Simulation summary

Formula	Symmetry	Functional	Result
Mg₂Ag₇InSb₂	Cmmm, no. 65	r²SCAN	interband contribution to ε_2 at 3 eV 13; interband contribution to ε_2 at 5 eV 4.8
Zr2Pd2AlSb	I-42d	r²SCAN	non-SOC r2SCAN band gap 0.69 eV